Crystal	Space group	Case	Functional	Remark	Result
Al8SbAs7	F-43m	interstitial Ru, an ordered alloy	r2SCAN with HSE06 band edges	a lower state may be missing	no-phonon line energy for hole trapping by the defect in charge state 0 0.89 eV; relaxation energy for hole capture in charge state 0 0.14 eV; mean phonon energy ħω for hole capture at q = 0 35 meV; HR factor S, lower limit (h⁺ capture, charge state 0) 4.0; ΔEb (classical, nonradiative hole capture, q = 0) 0.99 eV; emission FWHM at room temperature for hole capture in charge state 0 0.22 eV
ordered Ga0.125Al0.875N	Cm, no. 8	substitutional gold impurity at the aluminum site (Au_Al), ordered compound, not a random alloy, Wyckoff site 2a, 4 × N at d_avg = 1.90 Å	r2SCAN with HSE06 band edges	-	no-phonon line energy for hole trapping by the defect in charge state -2 2.90 eV; relaxation energy for hole capture in charge state -2 0.53 eV; mean phonon energy ħω for hole capture at q = -2 70 meV; ΔEb (classical, nonradiative hole capture, q = -2) 2.62 eV; emission FWHM at room temperature for hole capture in charge state -2 0.49 eV
cristobalite-like GeSe2	I-42d, no. 122	substitutional manganese impurity at the germanium site (Mn_Ge)	r2SCAN+rVV10 with HSE06 band edges	this method missed its lab check on levels	no-phonon line energy for hole trapping by the defect in charge state -2 1.56 eV; relaxation energy for hole capture in charge state -2 0.24 eV; mean phonon energy ħω for hole capture at q = -2 24 meV; HR factor S, lower limit (h⁺ capture, charge state -2) 9.8; ΔEb (classical, nonradiative hole capture, q = -2) 1.86 eV; emission FWHM at room temperature for hole capture in charge state -2 0.27 eV
InAl3As4	P-43m	Sr on In's site, an ordered alloy	DD-RSH-CAM	this method missed its lab check on levels	ZPL (e⁻ capture at q = 0) 1.67 eV; structural relaxation energy after a defect of charge 0 captures an electron 0.20 eV; mean phonon energy Eph for capture of an electron by the 0 charge state 27 meV; classical barrier for nonradiative electron capture in the 0 charge state 2.65 eV; luminescence band maximum for radiative capture of an electron by the defect with charge 0 1.46 eV; emission linewidth at room temperature for electron capture by the 0 charge state 0.25 eV
luzonite Ga0.75Al0.25As	P-43m, no. 215	substitutional platinum impurity at the gallium site (Pt_Ga), ordered phase of the alloy	r2SCAN with HSE06 band edges	may be too deep	ZPL (e⁻ capture at q = 0) 0.87 eV; structural relaxation energy after a defect of charge 0 captures an electron 0.17 eV; mean phonon energy Eph for capture of an electron by the 0 charge state 23 meV; lower bound on the electron–phonon coupling strength (Huang–Rhys S) for electron capture at defect charge 0 7.2; classical barrier for nonradiative electron capture in the 0 charge state 0.73 eV; emission linewidth at room temperature for electron capture by the 0 charge state 0.23 eV
zinc blende ZnS	F-43m, no. 216	substitutional rhodium impurity at the zinc site (Rh_Zn)	HSE06 hybrid DFT	-	no-phonon line energy for hole trapping by the defect in charge state -1 2.34 eV; relaxation energy for hole capture in charge state -1 0.44 eV; mean phonon energy ħω for hole capture at q = -1 23 meV; HR factor S, lower limit (h⁺ capture, charge state -1) 19.0; ΔEb (classical, nonradiative hole capture, q = -1) 2.06 eV; emission maximum assuming radiative hole capture by a center of charge -1 1.90 eV
2H-MoSe2	-	substitutional palladium impurity at the molybdenum site (Pd_Mo)	r2SCAN+rVV10 with HSE06 band edges	-	ZPL (e⁻ capture at q = 0) 0.71 eV; structural relaxation energy after a defect of charge 0 captures an electron 0.10 eV; mean phonon energy Eph for capture of an electron by the 0 charge state 20 meV; lower bound on the electron–phonon coupling strength (Huang–Rhys S) for electron capture at defect charge 0 5.0; classical barrier for nonradiative electron capture in the 0 charge state 0.91 eV; emission linewidth at room temperature for electron capture by the 0 charge state 0.17 eV
antiferroelectric ZrPbO3	-	substitutional arsenic impurity at the oxygen site (As_O), substitutional on Wyckoff letter e (multiplicity 4), CN(Zr) = 2, CN(Pb) = 2, overall mean neighbour distance 2.33 Å	r2SCAN with HSE06 band edges	this method missed its lab check on levels	ZPL (e⁻ capture at q = 0) 2.24 eV; structural relaxation energy after a defect of charge 0 captures an electron 0.83 eV; mean phonon energy Eph for capture of an electron by the 0 charge state 41 meV; classical barrier for nonradiative electron capture in the 0 charge state 0.60 eV; emission linewidth at room temperature for electron capture by the 0 charge state 0.53 eV